- bare Ge(100) in the p(2×2) buckled-dimer reconstruction, surface Ge atom (bonded to 3 Ge, and to Al of the adsorbate; 0.2 Å below the adsorbate-free surface's top heavy atom; one of 2 alike) beside reacted AlMe2Cl (split into CH3AlCl (on Ge) and CH3 (on Ge)), 0.78 nm⁻² coverage: r2SCAN+rVV10 (remark: other products may be lower) shortest bond length Ge-Ge 2.47 Å, longest bond length Ge-Ge 2.51 Å, bond length Ge-Al (to the adsorbate) 2.57 Å